Q: What does PET-OMAD-S (machine-learned potential) give for BaCa2Zn2MgCd (R3m) (remark: without LO-TO splitting)?
A: The top optical phonon is 226 cm⁻¹.

Task: estimate the HSE06+D3(BJ) result for C10H6Cl2N2O4 (P-1) (-1% (001) biaxial strain).
Answer: theoretical smallest direct gap 2.436 eV, energy relative to the unstrained cell 0.231 meV/atom and mean in-plane stress, positive in tension -0.273 GPa

Q: What does DFT-r2SCAN give for SnPb8Si3 (P3m1)?
A: The theoretical band gap is 0.00 eV.

Q: What does PET-OMat-S (machine-learned potential) give for Au2CdSnS4 (Pmn21)?
A: The volume is 26.4 Å³ per atom.

Task: estimate the DFT-PBEsol result for URuGa5 (P4/mmm) (remark: not the ground state).
Answer: net moment 0.21 μB per atom

Task: estimate the PBEsol0 result for SnZnSe2 (P3m1).
Answer: theoretical band gap 1.55 eV

Measurements on Mg2Ge (Fm-3m) find a band gap of 0.57 eV (0 K, indirect).
Q: What does MN12-SX give for antifluorite magnesium germanide (Fm-3m)?
A: The theoretical band gap is 0.71 eV.

Q: What does DFT-r2SCAN give for V6AlSn (R-3)?
A: The lattice constant a is 6.876 Å, the lattice constant c is 8.414 Å, the density is 6.525 g/cm³ and the mean distance to the nearest neighbour is 2.396 Å.

Task: estimate the vdW-DF3-opt2 result for HfAuCuIn (F-43m).
Answer: volume 17.6 Å³ per atom

Q: What does MACE-MPA-0 (machine-learned potential) give for Cu6In2BiSb (P-6m2)?
A: The volume is 18.5 Å³ per atom.

Task: estimate the PET-OMAD-S+D3(BJ) (machine-learned potential) result for Ga2SbP (Pmc21).
Answer: bulk modulus 68 GPa

Task: estimate the PBEsol0 result for C14H24Si2 (C2/m).
Answer: theoretical band gap 6.45 eV

Q: What does DFT-PBEsol give for lithium azide (R-3m) (remark: doubtful: the cell is unstable against strain in DFT)?
A: The elastic constant C11 is 58.29 GPa, the elastic constant C12 is 19.12 GPa, the elastic constant C13 is 17.57 GPa, the elastic constant C33 is 165.8 GPa and the elastic constant C44 is -15.59 GPa.

Task: estimate the HSE12s result for BaCrF6 (Fm-3m).
Answer: largest spin moment on one atom 2.043 μB

Q: What does DFT-PBEsol give for tungsten trisulphide (P-421m)?
A: The volume is 25.0 Å³ per atom.

Task: estimate the DFT-HSE06 result for elemental silver (Fm-3m) (-0.75% (111) biaxial strain) (remark: doubtful: the k-mesh, or the interpolation on it, may be too coarse).
Answer: energy relative to the unstrained cell 0.056 meV/atom and mean in-plane stress, positive in tension -0.453 GPa

Q: What does EAM (force field) give for Fe3PtPdNi7 (Pmmm) (under +1.8% shear between [010] and [001])?
A: The energy relative to the unstrained cell is 1.238 meV/atom and the shear stress is 1.889 GPa.

Q: What does DFT-r2SCAN give for Ir3CuAl4 (P2/m)?
A: The mean distance from the Ir site to its first shell of neighbours is 2.700 Å.

Task: estimate the HSE06+D3(BJ) result for carbon diselenide (P42/mnm) (P = 1.5 GPa).
Answer: mean electron mass 0.68 electron masses

Q: What does r2SCAN-L give for Zr6FeBi2 (P-62m)?
A: The density of states within about 0.2 eV of the Fermi level is 0.982 states/eV per atom.

Q: What does MS1 give for RuAuP (F-43m)?
A: The volume is 15.1 Å³ per atom.

Q: What does DFT-PBEsol give for Cu2Ga2Sn (P-3m1)?
A: The volume is 17.2 Å³ per atom.

When Ar (solid, Fm-3m) is measured, the exciton binding energy is 2.36 eV (depends on the exciton model applied). When Ar (solid, Fm-3m) at ambient pressure is measured, the refractive index is 1.29 (20 K).
Q: What does HSE06+BSE give for fcc argon (P = 8 GPa)?
A: The binding energy of the lowest direct exciton is 1.299 eV, the energy of the lowest bright exciton is 9.976 eV and the refractive index at 589 nm with excitons is 1.615.

Task: estimate the PET-OMAD-S (machine-learned potential) result for Ti2Co3Ir (R-3m) (under +2.25% shear between [11-20] and [0001]).
Answer: energy relative to the unstrained cell 2.397 meV/atom and shear stress 2.682 GPa